Computed values

the reaction Mo(PhMe)2(g) + 7 N2H4(g) → Mo(s) + 14 HCN(g) + 15 H2(g) by ωB97M-V with measured sublimation enthalpies (remark: this method missed its lab check) => enthalpy of reaction at 298 K 11.14 eV